{"formula": "Mg₄IrGe", "sg": "C2/c, #15", "xc": "r2SCAN", "bandwidth of hyperbolic dispersion [eV]": 0.00, "average interband ε₂ between 800 and 2500 nm": 27}
{"formula": "Sm₂NiGa₉Ge₂", "sg": "P4/nmm, #129", "xc": "r2SCAN", "bandwidth of hyperbolic dispersion [eV]": 0.00, "average interband ε₂ between 800 and 2500 nm": 59}
{"formula": "Mg₃In₄", "sg": "I4/mmm, #139", "xc": "r2SCAN", "bandwidth of hyperbolic dispersion [eV]": 0.00, "average interband ε₂ between 800 and 2500 nm": 67}
{"formula": "Sc₃Ir₂Ga₃", "sg": "P-62m, #189", "xc": "r2SCAN", "bandwidth of hyperbolic dispersion [eV]": 0.00, "average interband ε₂ between 800 and 2500 nm": 61}
{"formula": "Y₄AgIn", "sg": "P4/mmm, #123", "xc": "r2SCAN", "bandwidth of hyperbolic dispersion [eV]": 0.00, "average interband ε₂ between 800 and 2500 nm": 30}
{"formula": "La₂Cu₃ZnGa₄", "sg": "P-4m2, #115", "xc": "r2SCAN", "bandwidth of hyperbolic dispersion [eV]": 0.00, "average interband ε₂ between 800 and 2500 nm": 30}
{"formula": "NdAuAl", "sg": "Pnma", "xc": "r2SCAN", "bandwidth of hyperbolic dispersion [eV]": 0.00, "average interband ε₂ between 800 and 2500 nm": 35}
{"formula": "PtCu₄Zn₅", "sg": "P4/mmm, #123", "xc": "r2SCAN", "bandwidth of hyperbolic dispersion [eV]": 0.00, "average interband ε₂ between 800 and 2500 nm": 26}
{"formula": "MnPd₃Al₂", "sg": "P4/mmm, #123", "xc": "r2SCAN", "bandwidth of hyperbolic dispersion [eV]": 0.02, "average interband ε₂ between 800 and 2500 nm": 41}
{"formula": "Y2Pd3PtAl2", "sg": "P3m1", "xc": "r2SCAN", "bandwidth of hyperbolic dispersion [eV]": 0.00, "average interband ε₂ between 800 and 2500 nm": 34}
{"formula": "Ca₄Pd₃Ga", "sg": "Pmm2, #25", "xc": "r2SCAN", "bandwidth of hyperbolic dispersion [eV]": 0.00, "average interband ε₂ between 800 and 2500 nm": 33}
{"formula": "La2CuZn5", "sg": "Cmcm", "xc": "r2SCAN", "bandwidth of hyperbolic dispersion [eV]": 0.00, "average interband ε₂ between 800 and 2500 nm": 53}
{"formula": "Y3ScIn4", "sg": "P4/mmm", "xc": "r2SCAN", "bandwidth of hyperbolic dispersion [eV]": 0.00, "average interband ε₂ between 800 and 2500 nm": 35}
{"formula": "V₃Mo₂Fe", "sg": "P4/mmm, #123", "xc": "r2SCAN", "bandwidth of hyperbolic dispersion [eV]": 0.00, "average interband ε₂ between 800 and 2500 nm": 66}
{"formula": "CaIrIn₄", "sg": "Cmcm, #63", "xc": "r2SCAN", "bandwidth of hyperbolic dispersion [eV]": 0.00, "average interband ε₂ between 800 and 2500 nm": 44}
{"formula": "Mg₄Ag₄Ga₃", "sg": "C2/m, #12", "xc": "r2SCAN", "bandwidth of hyperbolic dispersion [eV]": 0.00, "average interband ε₂ between 800 and 2500 nm": 53}
{"formula": "Mg₂Ni₂In", "sg": "C2/c, #15", "xc": "r2SCAN", "bandwidth of hyperbolic dispersion [eV]": 0.00, "average interband ε₂ between 800 and 2500 nm": 46}
{"formula": "Mg₅Ir₄Sn", "sg": "C2/m, #12", "xc": "r2SCAN", "bandwidth of hyperbolic dispersion [eV]": 0.00, "average interband ε₂ between 800 and 2500 nm": 44}
{"formula": "La₄Pd₃Si", "sg": "Pmm2, #25", "xc": "r2SCAN", "bandwidth of hyperbolic dispersion [eV]": 0.00, "average interband ε₂ between 800 and 2500 nm": 32}
{"formula": "La2NiRh3", "sg": "R-3m", "xc": "r2SCAN", "bandwidth of hyperbolic dispersion [eV]": 0.00, "average interband ε₂ between 800 and 2500 nm": 46}
{"formula": "Ag2In8Ga3", "sg": "Cmmm", "xc": "r2SCAN", "bandwidth of hyperbolic dispersion [eV]": 0.00, "average interband ε₂ between 800 and 2500 nm": 89}
{"formula": "La2NiAuZn", "sg": "P21/m", "xc": "r2SCAN", "bandwidth of hyperbolic dispersion [eV]": 0.00, "average interband ε₂ between 800 and 2500 nm": 42}
{"formula": "Ti₆As₂O", "sg": "C2/m, #12", "xc": "r2SCAN", "bandwidth of hyperbolic dispersion [eV]": 0.00, "average interband ε₂ between 800 and 2500 nm": 36}
{"formula": "CaMg₂Al", "sg": "Cmcm, #63", "xc": "r2SCAN", "bandwidth of hyperbolic dispersion [eV]": 0.00, "average interband ε₂ between 800 and 2500 nm": 33}